Calculated properties

## WAlO4 [Cmmm], point defect Au_W, 1 in 4
r²SCAN results
N(E) within ~0.4 eV of EF: 0.190 states/eV per atom

## Sc2ZnGa [Fm-3m]
GGA-PBEsol results
N(E) within ~0.4 eV of EF: 0.639 states/eV per atom